Calculated properties

* SrGaN [P4/nmm, no. 129], (100) slab, t_film = 9.4 Å: PBEsol work function 2.83 eV
* MgPbS₂ [C2/m, no. 12], (100) slab, t_film = 14.0 Å: r2SCAN calculated smallest direct gap 1.702 eV